Ho7Co4InGe12 in P4/m by r²SCAN -> absorptive part of the interband relative permittivity at 3 eV 17, absorptive part of the interband relative permittivity at 5 eV 12